{"compound": "amorphous form of InGaZnO4", "system": "O atom (bonded to 1 In, 1 Ga and 2 Zn; to 2 In and 1 Zn without the defect; 3.45 Å from the defect) at interstitial H (charge -1; as a hydroxyl; nearest metals Zn at 2.1 Å, Ga at 2.4 Å, In at 2.5 Å, Zn at 2.6 Å and Zn at 2.7 Å)", "method": "HSE06 on r²SCAN geometries", "remark": "such values missed their lab check; a learned potential made the glass; metals trap two of the electrons, and in HSE06 such forms are almost never as stable as charge +1; includes a lasting rearrangement of the glass", "quadrupole coupling C_Q of ¹⁷O [MHz]": -1.34}